Simulation summary

Task: estimate the r²SCAN+rVV10 result for a substitutional Sc impurity at the Ge site (ScGe) in ordered GeSe$_{0.75}$S$_{0.25}$ [P-1] (ordered alloy, Wyckoff 2i, site coordination 1 S + 2 Se, d$_{avg}$ = 2.53 Å).
Answer: nearest-neighbour Sc–S distance, charge state +1 2.53 Å and Sc displacement from the ideal lattice site, charge state +1 0.33 Å